Calculated properties

Task: estimate the rev-vdW-DF2 result for an ordered monolayer of the phosphonic acid C12H27O3P (R-PO(OH)2 → RPO3H* + ½ H2, R = dodecyl) on (111) face of bare palladium (packing density 4.36 molecules/nm², 2 per supercell) (remark: this kind of calculation missed its lab check; r2SCAN+rVV10's magnetism here may be an artefact; such changes were mostly too negative; without spin, though the layer may be magnetic).
Answer: change in work function after coating (Δφ) -1.62 eV

Task: estimate the rev-vdW-DF2 result for an ordered monolayer of the phosphonic acid C11H25O3P (R-PO(OH)2 → RPO3H* + H*, R = undecyl, H* on a surface anion) on unmodified AlN (10-10) surface (packing density 3.24 molecules/nm², 1 per supercell) (remark: this kind of calculation missed its lab check; such changes were mostly too negative; protons moved, so the layer isn't quite the equation's product).
Answer: work function change upon coating (vacuum level shift, no band bending) 0.69 eV

Task: estimate the BEEF-vdW on rev-vdW-DF2 geometries result for an ordered monolayer of the silanetriol C12H12O3Si (O-H* + R-Si(OH)3 → O-Si(OH)2R* + H2O, R = biphenyl-4-yl) on 4H-SiC(0001), with one OH on each top Si atom (packing density 4.88 molecules/nm², 2 per supercell) (remark: this kind of calculation missed its lab check; on the hexagonally stacked one of this polytype's two terraces; such changes were mostly too negative; the silanes aren't cross-linked; the uncoated slab has two close forms, which differ in work function; a packing that reacted further is lower, so the layer may not last).
Answer: work function change upon coating (vacuum level shift, no band bending) -0.58 eV

Q: What does r2SCAN+rVV10 on rev-vdW-DF2 geometries give for an ordered monolayer of the phosphonic acid C8H19O3P (R-PO(OH)2 → RPO3* + H2, R = octyl) on (111) face of bare aluminum (packing density 4.15 molecules/nm², 2 per supercell) (remark: this kind of calculation missed its lab check; such changes were mostly too negative; a thicker slab binds a little more weakly)?
A: The change in work function after coating (Δφ) is -1.20 eV.

Task: estimate the BEEF-vdW on rev-vdW-DF2 geometries result for an ordered monolayer of the sulfonic acid C10H5F17O3S (R-SO3H → RSO3* + ½ H2, R = 1H,1H,2H,2H-perfluorodecyl) on (111) face of bare silver (packing density 2.32 molecules/nm², 1 per supercell) (remark: this kind of calculation missed its lab check; such changes were mostly too negative).
Answer: change in work function after coating (Δφ) 0.99 eV

Q: What does r2SCAN+rVV10 on rev-vdW-DF2 geometries give for an ordered monolayer of the carboxylic acid C11H5F17O2 (R-COOH → RCOO* + ½ H2, R = 1H,1H,2H,2H-perfluorodecyl) on unmodified NiAl (110) surface (packing density 3.46 molecules/nm², 2 per supercell) (remark: this kind of calculation missed its lab check; such changes were mostly too negative)?
A: The change in work function after coating (Δφ) is -0.03 eV.

Q: What does BEEF-vdW on rev-vdW-DF2 geometries give for an ordered monolayer of the carboxylic acid C12H24O2 (R-COOH → RCOO* + ½ H2, R = undecyl) on (110) face of bare tantalum (packing density 4.35 molecules/nm², 1 per supercell) (remark: this kind of calculation missed its lab check; such changes were mostly too negative; a carboxylate has bent over, and binds through its carbon too)?
A: The change in work function after coating (Δφ) is -1.43 eV.

Task: estimate the rev-vdW-DF2 result for an ordered monolayer of the carboxylic acid C7H6O2 (R-COOH → RCOO* + ½ H2, R = phenyl) on unmodified TiC (100) surface (packing density 3.57 molecules/nm², 1 per supercell) (remark: this kind of calculation missed its lab check; such changes were mostly too negative).
Answer: change in work function after coating (Δφ) -0.77 eV

Task: estimate the r2SCAN+rVV10 on rev-vdW-DF2 geometries result for an ordered monolayer of the thiol C6HF5S (R-SH → RS* + H*, R = pentafluorophenyl, H* on a surface anion) on adsorbate-free monoclinic ZrO2(-111) surface (packing density 3.38 molecules/nm², 3 per supercell) (remark: this kind of calculation missed its lab check; such changes were mostly too negative).
Answer: work function change upon coating (vacuum level shift, no band bending) 0.97 eV

Task: estimate the BEEF-vdW on rev-vdW-DF2 geometries result for an ordered monolayer of the sulfonic acid C6H6O3S (R-SO3H → RSO3* + H*, R = phenyl, H* on a surface anion) on bare rutile SnO2(110) (packing density 3.11 molecules/nm², 2 per supercell) (remark: this kind of calculation missed its lab check; sensitive to the slab's thickness; such changes were mostly too negative).
Answer: work function change upon coating (vacuum level shift, no band bending) -1.53 eV

Task: estimate the rev-vdW-DF2 result for an ordered monolayer of the carboxylic acid C7H5F9O2 (R-COOH → RCOO* + ½ H2, R = 1H,1H,2H,2H-perfluorohexyl) on (100) face of bare copper (packing density 3.16 molecules/nm², 1 per supercell) (remark: this kind of calculation missed its lab check; such changes were mostly too negative).
Answer: change in work function after coating (Δφ) 0.66 eV

Q: What does rev-vdW-DF2 give for an ordered monolayer of the thiol C18H38S (R-SH → RS* + ½ H2, R = octadecyl) on (0001) face of bare titanium (packing density 5.39 molecules/nm², 2 per supercell) (remark: this kind of calculation missed its lab check; r2SCAN+rVV10's magnetism here may be an artefact; such changes were mostly too negative; without spin, though the layer may be magnetic)?
A: The change in work function after coating (Δφ) is -2.14 eV.